{"compound": "Au3Bi2", "space_group": "P-3m1, trigonal", "method": "PBE", "mean atomic volume [A^3/atom]": 25.2}
{"compound": "GeSiO4", "space_group": "Cmmm, orthorhombic", "system": "(001) plane strained biaxially by -2%", "method": "PET-OMat-S (machine-learned potential)", "mean atomic volume [A^3/atom]": 8.6}